First-principles data

| formula | symmetry | case | method | remark | result |
|---|---|---|---|---|---|
| (Mg, Si)-codoped w-AlN with Mg on 16.7% and Si on 16.7% of cation sites | - | film orientation (0001), -2% biaxial strain, Al32Mg8Si8N48 simulation cell, one quasi-random structure | r2SCAN+rVV10 | - | average Born dynamical charge of Al transverse to the c axis 2.54 e; mean Z*∥(Al), parallel to c 2.68 e; average Born dynamical charge of Mg transverse to the c axis 1.82 e; mean Z*∥(Mg), parallel to c 1.95 e; average Born dynamical charge of Si transverse to the c axis 3.08 e; mean Z*∥(Si), parallel to c 3.18 e |
| NH3 adsorbed on graphite(0001) | - | adsorbed without dissociation, 0.77/nm² | r2SCAN+rVV10 | - | d_min(N_ads···C_surf), nonbonded 3.26 Å; largest adsorption-induced change in N-H bond length 0.001 Å |
| hydroxylated monoclinic ZrO2(-111), with 4.5 bridging OH per nm² | - | reaction O-H* + Zr(NMe2)4 → O-Zr(NMe2)3* + HNMe2 (Zr(NMe2)4 = tetrakis(dimethylamido)zirconium) at a full inhibitor layer of bis(dimethylamino)dimethylsilane (bound by SiMe2(NMe2)2 + H* → SiC4H12N* + C2H7N; 2.3 per nm²), 1.33 nm² cell, gas at 10 Pa | transition-state theory on HSE06-D3(BJ)//r2SCAN+rVV10 | not checked against measurements; from a constrained structure, not a true saddle; the reference layer relaxed to a lower form; with estimated vibrations | common logarithm of the forward reaction rate coefficient (per second, from the adsorbed state) at 250 °C -44.1 |
| surface product of Ru(CpEt)2 + O-H* → O-Ru(CpEt)* + HCpEt on a-Ta2O5 with 4.7 OH sites per square nanometer | - | H2 adsorbed, surface cell area 1.27 nm² | r2SCAN+rVV10 | one patch of a glass that a learned potential made; the adsorbed molecule has a nearly broken bond; the slab has a lower form | Δμz of the cell on adsorption, with z along the outward normal and positive meaning positive end outward 0.03 e Å; zero-point correction to the adsorption energy, ΔE_ZPE 0.15 eV; entropy change on adsorption (harmonic approximation, 250 °C, 1 bar) -126 J/(mol K) |
| Rh(CH3)(CO)2 adsorbed on the Al/Rh-terminated RhAl(110) surface | - | - | rev-vdW-DF2 | - | net Bader charge of the adsorbate -1.05 e; adsorption-induced work function shift Δφ for a surface area of 1.01 nm² per adsorbate 0.33 eV; wavenumber of the stiffest harmonic adsorbate mode 3093 1/cm |
| the reaction Mo((CH3)3CN)* → Mo* + (CH3)3CN* on Mo(110) precovered with 10.7 O per nm² | - | 1.12 nm² cell | optB88-vdW//rev-vdW-DF2 | this method puts whole depositions too far uphill; the layer rearranges into a higher form than its reference, and a lower one may exist; the layer has a lower arrangement that the search missed | ΔrE for separately adsorbed species -0.48 eV |
| In2O3 with an amorphous structure | - | In atom (neighbours O at 2.05, 2.10, 2.16 and 2.27 Å; nearest metal In at 3.13 Å; 2.23 Å from the defect) with the most spin in its sphere at an O vacancy (charge +1; the missing O was bonded to 4 In; nearest metals In at 1.9 Å, In at 2.2 Å, In at 2.3 Å, In at 2.6 Å and In at 3.6 Å) | LAK on r2SCAN geometries | not checked against measurements; a learned potential made the glass; it may ionize in a larger cell; the isotropic part lacks core polarization; this form is never the stable one in HSE06 | A_iso(¹¹⁵In) 2178 MHz; smallest-magnitude principal value of the ¹¹⁵In hyperfine tensor 2098 MHz; ¹¹⁵In hyperfine coupling tensor principal component (intermediate in magnitude) 2099 MHz; ¹¹⁵In A-tensor principal value (largest by absolute value) 2337 MHz |
| LiLaSn2 | #63 | relaxed using the r2SCAN functional, c the shortest axis and b the longest | r2SCAN + spin-orbit coupling | - | ρ₀λ product along a (constant mean free path approximation) 25.0 ×10⁻¹⁶ Ω m²; ρ₀λ product along b (constant mean free path approximation) 78.8 ×10⁻¹⁶ Ω m²; ρ₀λ product along c (constant mean free path approximation) 26.5 ×10⁻¹⁶ Ω m²; ρ×λ figure of merit (constant mean free path, from the isotropic average of the conductivity tensor) 33.1 ×10⁻¹⁶ Ω m² |